{"compound": "(001) Pt6Pb2P surface", "space_group": "I4/mmm, no. 139", "method": "RPBE", "RPBE-calculated carbon adsorption energy ΔE_C* [eV]": 3.33, "CH3 adsorption energy (RPBE) [eV]": 1.06, "DFT-RPBE adsorption energy of atomic carbon minus that of CH3 [eV]": 2.27}
{"compound": "(001) CoGeTe surface", "space_group": "Pbca, no. 61", "method": "RPBE", "RPBE-calculated carbon adsorption energy ΔE_C* [eV]": 3.42, "CH3 adsorption energy (RPBE) [eV]": 1.29, "DFT-RPBE adsorption energy of atomic carbon minus that of CH3 [eV]": 2.13}
{"compound": "TbPtP", "space_group": "P-6m2", "system": "(0001) surface", "method": "RPBE", "RPBE-calculated carbon adsorption energy ΔE_C* [eV]": 2.79}